Crystal & Symmetry & Case & Theory & Mean electron effective mass [electron masses] \\
\hline
Lu3YO6 & Ia-3 & carriers: electrons & HSE06 with spin-orbit coupling where it matters, over all directions & 0.46 \\
CsPrTeBr2 & Pnma & - & r2SCAN+rVV10 & 0.84 \\